Computed values

## Zn2MgTe3 (Cc, #9)
r²SCAN+rVV10 and r²SCAN results
maximum longitudinal piezoelectric modulus e: 0.03 C/m2
max. longitudinal piezo coefficient d: 0.6 pC/N
largest shear piezoelectric strain coefficient: 0.9 pC/N
hydrostatic piezoelectric strain coefficient (magnitude): 0.1 pC/N
maximum longitudinal g coefficient: 6.9 mV m/N
largest electromechanical coupling k_t²: 0.0 %

## Ag2CdSiTeSe3 (Cm)
r²SCAN+rVV10 results
F_vib(50 K): 24 meV/atom
F_vib(100 K): 17 meV/atom
F_vib(200 K): -12 meV/atom
F_vib(298 K): -51 meV/atom
F_vib(600 K): -215 meV/atom
F_vib(1000 K): -491 meV/atom

## Li3Al(BO3)2 (P-1)
r2SCAN meta-GGA results
electron–LO-phonon coupling constant αe: 2.30
electron polaron binding energy: 206 meV
polaronic electron mass: 0.98 m_e
hole polaron coupling constant (Froehlich alpha): 9.11
average longitudinal optical (LO) phonon energy: 86 meV

## ZnCu2SiTeSe3 (Cm, #8), electron transport
r²SCAN + spin-orbit coupling results
remark: The undoped crystal's own electrons and holes change the coefficient by 10 μV/K or more up to 10¹⁸ per cm³ at 900 K, and the second set's often at heavier doping and lower temperature too. Those values hang on the gap, and on giving electrons and holes the same relaxation time. r2SCAN usually makes a gap too narrow. HSE06 gives these bands a gap of 1.27 eV
max. power factor/τ (Seebeck magnitude ≥ 100 μV/K, T = 300 K): 2.9 ×10¹⁰ W/(m K² s)
max. power factor/τ (Seebeck magnitude ≥ 100 μV/K, T = 600 K): 10 ×10¹⁰ W/(m K² s)
max. power factor/τ (Seebeck magnitude ≥ 100 μV/K, T = 900 K): 27 ×10¹⁰ W/(m K² s)